## N vacancy with added H near the SiO2/GaN(1-100) interface, 0.5 Å from interface 1 on the GaN side
r2SCAN meta-GGA results
remark: one site in one model; includes a wider rearrangement of the stack; the carrier is trapped on other atoms nearby; not checked against measurements
binding energy with respect to atomic H (positive = exothermic binding), q = 0 → 0: 2.57 eV
Eb vs. free H atom (EF = Ec of GaN, > 0 if bound): 2.57 eV

## oxygen vacancy with incorporated hydrogen near the interface between amorphous La2O3 and the amorphous SiO2 beneath it, a-La2O3 side of interface 1, d = 3.1 Å
HSE06 hybrid DFT results
remark: one site in one model; a lower structure may be missing; the passivant doesn't stay bonded at the defect; includes a wider rearrangement of the stack; its depth differs with its charge; not checked against measurements
binding energy with respect to atomic H (positive = exothermic binding), q = +2 → +2: 1.79 eV

## C on Si's site with added H near the interface of nitrided SiO2 on the polar faces of 4H-SiC, depth 3.2 Å into 4H-SiC measured from interface 1, the (0001) Si face of 4H-SiC facing nitrided SiO2
r2SCAN meta-GGA results
remark: one site in one model; not checked against measurements
binding energy with respect to atomic H (positive = exothermic binding), q = -1 → -1: 3.46 eV
energy cost of removing the bound H as a free atom with EF at the conduction band edge of 4H-SiC: 3.46 eV